HSE06+D3(BJ) gives trigonal TaVCSe$_2$ (P3m1, No. 156) (remark: without LO-TO splitting) a top zone-centre optical mode of 632 cm-1. r2SCAN+rVV10 gives cubic AlFeMnW (F-43m, No. 216) an atomic volume of 12.2 Å³/atom. PBEsol+DMFT predicts that cubic Laves phase Co$_2$Nb (+1% strain applied along the [111] axis) has a max. long-lived d moment (PM state) of 0.260 Bohr magnetons, a largest instantaneous d-shell moment m$_{inst}$ of 1.756 Bohr magnetons and a quasiparticle mass enhancement factor m*/m$_b$ of 1.408. PBEsol+SOC gives trigonal ordered In$_{0.25}$Al$_{0.75}$Sb (P3m1, No. 156) an atomic volume of 30.4 Å³/atom. MACE-MPA-0 (machine-learned potential) predicts that NbRu3 (Pm-3m) (on the lattice of NbNi3) (remark: without LO-TO splitting) has a top zone-centre optical mode of 284 cm-1. MACE-MPA-0 (machine-learned potential) predicts that tetragonal Zn$_2$CdSTe$_2$ (I-4m2, No. 119) (+3% strain applied along the [001] axis) has an atomic volume of 28.7 Å³/atom. PBEsol predicts that cubic ordered Ni$_2$Sn$_{0.5}$Si$_{0.5}$O$_4$ (F-43m, No. 216) (P = 2 GPa) has a largest atomic spin magnetic moment of 1.555 Bohr magnetons. MACE-MPA-0 (machine-learned potential) predicts that Sr6S5Se (C2/m) (+2.25% biaxial strain in the (001) plane) has an atomic volume of 29.2 Å³/atom. vdW-DF3-opt1 predicts that cubic Al$_2$Pd (Fm-3m, No. 225) has a near-Fermi-level density of states (DOS, window half-width ≈ 0.4 eV) of 0.405 states/eV per atom. rVV10 predicts that monoclinic W$_2$OF$_8$ (C2/m, No. 12) ((001) biaxial strain, ε = +1.2%) has a computed bandgap of 0.00 eV. optB86b-vdW predicts that Sn3TiS7Te (P3m1) has a computed bandgap of 0.00 eV. r2SCAN+SOC gives IrRhAl4 (C2/m) a formation enthalpy of -0.82 eV atom⁻¹. r2SCAN+D3(BJ) predicts that rhombohedral SnZrHfS$_6$ (R3, No. 146) (P = 2 GPa) has an atomic volume of 21.7 Å³/atom. HSE06+D3(BJ) gives rhombohedral ordered InSe$_{0.75}$S$_{0.25}$ (R3m, No. 160) (P = 2 GPa) a computed bandgap of 1.33 eV. r2SCANh gives rhombohedral FeLa$_2$NaO$_6$ (R-3, No. 148) a computed bandgap of 2.46 eV. PBEsol gives BaInGeH (P3m1) a directionally averaged hole effective mass (harmonic mean) of 1.037 m₀, a Hill shear modulus of 33.00 GPa, a modulus of elasticity (Hill average) of 79.18 GPa, an elastic tensor component C$_{11}$ of 112.1 GPa and an elastic tensor component C$_{12}$ of 28.92 GPa.